Simulation summary

With PBE+U, we obtain for BaSrFe2O6 (R-3m) a mean atomic volume of 13.0 Å³ per atom.
With DFT (r2SCAN), we obtain for TlZn2BePd6 (P4/nmm) a mean atomic volume of 14.4 Å³ per atom.
Calculations on antifluorite K2O with hybrid DFT (HSE06) yield a calculated energy band gap of 3.23 eV.
Calculations on Ta2ScO6Br (Cmcm) with r2SCAN+rVV10 yield a calculated direct gap Eg^dir of 1.24 eV.